Calculated properties

NaSrP (space group P-62m) (+0.5% biaxial strain in the (0001) plane) was studied in GGA-PBE (remark: without LO-TO splitting), where its top optical phonon equals 235 cm⁻¹. Within AM05, Pb2HgSe3 (space group P-3m1, no. 164) (under 6 GPa) is found to have a volume of 24.4 Å³ per atom. MnFe7 (space group P2/m, no. 10) was studied in MEAM (force field), where its volume equals 11.8 Å³ per atom. Within GGA-PBEsol, Au4InSb (space group F-43m, no. 216) (under 6 GPa) is found to have a volume of 19.3 Å³ per atom.